Simulation summary

We ran B3LYP-D4/C-PCM with no outer waters on aqueous-phase [Ni(HO2)2(H2O)4] (octahedral, triplet, ligand bound by 2 O, protonated at O ×2; ligand, in any protonation state: peroxide) and found that its highest harmonic wavenumber is 3828 cm-1.

When atomic C overlayer on the Al-terminated (001) plane of theta-phase CuAl2 (1.46 nm² cell) is calculated with r2SCAN+rVV10//rev-vdW-DF2 (remark: not checked against measurements; lies above a mixture of thinner and denser layers in rev-vdW-DF2), the mean formation energy per adsorbate (2.7 per nm², against CH4(g) and H2(g)) is 2.20 eV.

We ran rev-vdW-DF2 on an adlayer of CHC on Al/Ir-terminated IrAl(110) (1.02 nm² cell) (remark: not checked against measurements) and found that its mean formation energy per adsorbate (6.8 per nm², against CH4(g) and H2(g)) is 3.40 eV, its mean formation energy per adsorbate (7.8 per nm², against CH4(g) and H2(g)) is 3.51 eV, its mean formation energy per adsorbate (8.8 per nm², against CH4(g) and H2(g)) is 3.69 eV and its mean formation energy per adsorbate (9.8 per nm², against CH4(g) and H2(g)) is 3.82 eV.

We ran CCSD(T)//PBE0-D3(BJ) on the gas-phase reaction Si(hmds)(OMe)3 → Si(OMe)3 + hmds (hmds: bis(trimethylsilyl)amido) (remark: not checked against measurements) and found that its bond dissociation enthalpy at 298 K is 512.2 kJ/mol.